DFT results

Formula & Theory & Remark & Formation energy [eV/atom] & expt. \\
\hline
stephanite (Ag$_5$SbS$_4$) & revPBE & it relaxed far from the starting structure & -0.09 & - \\
H-form phosphorus pentoxide & BEEF-vdW, with its ensemble's spread & - & -1.90 & formation enthalpy -713.2 kcal/mol (hexagonal (H form), 298 K) \\